Simulation summary

[r²SCAN] RhAl (Pm-3m), Cl interstitial defect (Cl_{i}), Cl absorbed from Cl2 gas into its preferred site, coordinated to 2 Al and 4 Rh (remark: not checked against measurements; the small cell strains the interstitial, raising its energy): solution energy without ZPE correction = 7.21 eV, heat of solution with zero-point correction = 7.26 eV
[LAK on r2SCAN geometries] amorphous oxide of In and Ga in the atomic ratio 1:5, O atom (bonded to 3 In; 3.94 Å from the defect) at interstitial H (charge +1; as a hydroxyl; nearest metals Ga at 2.5 Å, Ga at 2.5 Å, Ga at 2.7 Å, Ga at 2.8 Å and Ga at 3.1 Å) (remark: such values missed their lab check; a learned potential made the glass): C_Q(¹⁷O) = 5.28 MHz
[HISS] Cl dopant at the O site of amorphous In-Ga-O with cation ratio In:Ga = 1:2, site-averaged, E_F at the CBM, relative to ½Cl2 and ½O2 (remark: a learned potential made the glass; not checked against measurements; some of its traps are shallow in r2SCAN, and may ionise in a larger cell): defect formation energy, q = -1 = 3.12 eV
[scalar-relativistic r2SCAN] an isolated pair of neutral Kr and Bi atoms, lowest electronic state found: energy of the next electron configuration found above the lowest at 0.35 Å separation = 0.33 eV, energy of the next electron configuration found above the lowest at 0.4 Å separation = 0.37 eV, energy of the next electron configuration found above the lowest at 0.45 Å separation = 0.55 eV, energy of the next electron configuration found above the lowest at 0.5 Å separation = 0.02 eV, energy of the next electron configuration found above the lowest at 0.6 Å separation = 0.01 eV, energy of the next electron configuration found above the lowest at 0.7 Å separation = 0.14 eV
[HSE06] H interstitial in amorphous In-Zn-O (In:Zn = 5:1), E_F at CBM, ½H2 as reference state, 174-atom structure no. 6 (remark: a learned potential made the glass; the activation energy is too high, to judge by measurements): E_f + E_m (lowest formation energy, long-range migration barrier), q = +1 = -0.35 eV
[HSE06 on r2SCAN+rVV10 geometries] polar orthorhombic (Pca21) HfO2, (101) film at 0% biaxial strain, uniform polarization reversal through the tetragonal structure: theoretical E_gap (at the transition state) = 6.4 eV
[transition-state theory on PBEsol] single Rh adatom at a step along the close-packed direction of Rh(100) (remark: the same calculation in r2SCAN+rVV10 missed its lab check on barriers): terrace site-to-site jump frequency per path at 25 °C = 3.9e-06 s⁻¹, terrace site-to-site jump frequency per path at 100 °C = 0.015 s⁻¹, terrace site-to-site jump frequency per path at 250 °C = 180 s⁻¹, terrace site-to-site jump frequency per path at 400 °C = 34000 s⁻¹
[transition-state theory on r2SCAN+rVV10] amorphous Si3N4 with 4.3×10¹⁴ cm⁻² NH2 and 4.3×10¹⁴ cm⁻² NH, tetrakis(dimethylamido)titanium adsorbed on a full inhibitor layer of acetic acid (bound by AcOH + NH2* → C2H3O2* + NH3; 4.3 per nm²), 1.16 nm² surface unit cell (remark: not checked against measurements; one patch of a glass that a learned potential made; the slab has a lower form; with estimated vibrations): activation energy for molecular desorption from the Arrhenius equation at 250 °C = 0.76 eV, log10 of the pre-exponential factor for molecular desorption in s⁻¹ at 250 °C = 18.8, decadic logarithm of the molecular desorption rate constant in s⁻¹ at 150 °C = 9.8, decadic logarithm of the molecular desorption rate constant in s⁻¹ at 250 °C = 11.5, decadic logarithm of the molecular desorption rate constant in s⁻¹ at 350 °C = 12.7
[r²SCAN] interstitial oxygen in a stack of amorphous HfO2 sandwiched between TaN(001) electrodes with 4.8 more O atoms per nm², 1.9 Å from the outermost atomic plane of the electrode at interface 2, 8.0×10¹³ cm⁻² (remark: one site in one model; includes a wider rearrangement of the stack; not checked against measurements): defect formation energy, E_F set by the metal electrode, μ from the total energy of the O2 molecule = -2.86 eV
[LDA] rutile-structured TiO2 with Ti-site co-substitution of 2 In and 2 Ta per 8-f.u. supercell, lowest arrangement found, stress-free, space group Ima2, the ideal rutile cell's axes a ≤ b (remark: the same calculation in PBEsol on the r2SCAN+rVV10 structure missed its lab check): high-frequency dielectric constant along a = 6.07, optical dielectric constant along the b axis = 6.07, high-frequency relative permittivity parallel to the c axis = 6.71
[DD-PBE0 + transition-state theory with r2SCAN prefactors] H interstitial in amorphous Ga-Zn-O (Ga:Zn = 5:1), sample mean (remark: a learned potential made the glass; the activation energy is too high, to judge by measurements): log10 defect diffusivity (cm²/s), 100 °C, E_F at conduction band minimum, trapping at q = -1 = -29.2, log10 defect diffusivity (cm²/s), 200 °C, E_F at conduction band minimum, trapping at q = -1 = -23.2, log10 defect diffusivity (cm²/s), 300 °C, E_F at conduction band minimum, trapping at q = -1 = -19.3, log10 defect diffusivity (cm²/s), 400 °C, E_F at conduction band minimum, trapping at q = -1 = -16.6
[vdW-DF2] adsorption of HCOOH on Ta-terminated θ-TaN(0001) (bare), coverage 1.12 per nm², reacted: split into CH2O (on Ta) and O (on Ta), 1 C-O bond opened (remark: the same calculation in r2SCAN+rVV10 missed its lab check; the surface is metastable, as it has a lower form; other products may be lower): adsorption energy with surface reaction, referenced to the gas-phase molecule (exothermic negative) = -4.29 eV
[PBEsol on r2SCAN+rVV10 geometries] rutile TiO2 with 2 Al for Ti and 1 O vacancy in 16 formula units, lowest arrangement found, (001) film clamped to the lattice of RuO2, space group Fmm2, the ideal rutile cell's axes a ≤ b (remark: this method missed its lab check; the rutile cell can't hold a distortion that may lower it): high-frequency dielectric constant along a = 6.40, optical dielectric constant along the b axis = 6.40, high-frequency relative permittivity parallel to the c axis = 7.66
[r²SCAN] La in place of Al in the a-Al2O3 stack between TiN(001) electrodes, 3.0 Å from the electrode surface plane at interface 1, coordinated by 4 O, 8.6×10¹³ cm⁻² (remark: one site in one model; includes a wider rearrangement of the stack; only its sign was checked against measurements): change in electron barrier height, ΔΦ_B,n (positive = higher EWF) = 0.11 eV
[HSE06 on r2SCAN geometries] amorphous In-Ga-Zn oxide (In:Ga:Zn = 1:3:2), Zn atom (bonded to 4 O at 1.94 to 2.06 Å), defect-free, quenched sample 7 (remark: such values missed their lab check; a learned potential made the glass): ⁶⁷Zn C_Q = 22.3 MHz
[transition-state theory on r2SCAN-D4//PBE0-D3(BJ)] the gas-phase reaction Ir(Me-amd)(chd) + NH3 → Ir(NH2)(chd) + HMe-amd, Me-amd: N,N'-dimethylacetamidinato, chd: 1,3-cyclohexadiene (remark: not checked against measurements; the saddle lies below the separated products; the reactants first form a complex; the barrier from the reactants' complex may be much higher): decadic logarithm of the rate per molecule (s⁻¹) at T = 200 °C with 100 Pa of the co-reactant = 0.1, decadic logarithm of the rate per molecule (s⁻¹) at T = 300 °C with 100 Pa of the co-reactant = 1.7, decadic logarithm of the rate per molecule (s⁻¹) at T = 400 °C with 100 Pa of the co-reactant = 2.8